First-principles data

| Formula | Space group | Theory | Remark | Highest optical phonon frequency at Γ [cm^-1] |
|---|---|---|---|---|
| orthorhombic HgZnS2 | Pmc2_1, no. 26 | PET-OMat-S (machine-learned potential) | without LO-TO splitting | 305 |